Hf2VAl3 (space group R-3m, #166) / r²SCAN / electrons per atom (filled shells, Hf 5d) 3.0 / band centre from the Fermi level (filled shells, Hf 5d) -1.62 eV / electrons per atom (filled shells, V 3d) 3.9 / band centre from the Fermi level (filled shells, V 3d) -1.36 eV / electrons per atom (filled shells, Al 3p) 2.4 / band centre from the Fermi level (filled shells, Al 3p) -3.15 eV
Sc4Ru2PdSn (space group R-3m, #166) / r²SCAN / electrons per atom (filled shells, Sc 3d) 1.8 / band centre from the Fermi level (filled shells, Sc 3d) -2.28 eV / electrons per atom (filled shells, Ru 4d) 7.5 / band centre from the Fermi level (filled shells, Ru 4d) -2.09 eV / electrons per atom (filled shells, Pd 4d) 9.2 / band centre from the Fermi level (filled shells, Pd 4d) -3.94 eV
HfNb2Al (space group P21/m, #11) / r²SCAN / electrons per atom (filled shells, Hf 5d) 3.0 / band centre from the Fermi level (filled shells, Hf 5d) -1.63 eV / electrons per atom (filled shells, Nb 4d) 4.3 / band centre from the Fermi level (filled shells, Nb 4d) -1.83 eV / electrons per atom (filled shells, Al 3p) 2.3 / band centre from the Fermi level (filled shells, Al 3p) -2.32 eV
Tl9CmTe6 (space group I4/m, #87) / r2SCAN+rVV10 / electrons per atom (filled shells, Tl 6s) 1.8 / band centre from the valence band top (filled shells, Tl 6s) -5.17 eV / electrons per atom (filled shells, Tl 6p) 1.2 / electrons per atom (filled shells, Cm 6d) 1.9 / electrons per atom (filled shells, Cm 5f) 7.2 / band centre from the valence band top (filled shells, Cm 5f) -3.70 eV